Calculated properties

Calculations on the transition state for the gas-phase protolysis reaction HfI4 + PH3 → Hf(PH2)I3 + HI (on the S = 0 spin surface) with ωB97X-D3(BJ) yield a distance between the H and I atoms of the bond being made of 1.71 Å and a Mayer bond order of the forming H-I bond of 0.72.